Computed values

Formula, Symmetry, System, Theory, Theoretical energy band gap [eV]
ordered TaMoS3.5Te0.5, P3m1, [1-100] axis strained uniaxially by -0.5%, r2SCAN+D3(BJ), 0.0
AgInTeS, I212121, [100] axis strained uniaxially by +1%, mBJ, 1.2
Cd2SeTe, P4/nmm, "+3% uniaxial strain along [100], other dimensions held", DFT (r2SCAN), 0.0
Hf3MoS5Te3, P3m1, -, HSEsol, 0.0
Hf2Ni2AlAs, I-42d, [001] axis strained uniaxially by +1%, DD-r2SCANH, 0.8
InBi4Se7, P-3m1, +1% biaxial strain in the (0001) plane, HSE06+D3(BJ), 0.0
ordered Ta1.5Nb0.5Mo, I4/mmm, -, AM05, 0.0
YSe2, Immm, -, rSCAN, 0.5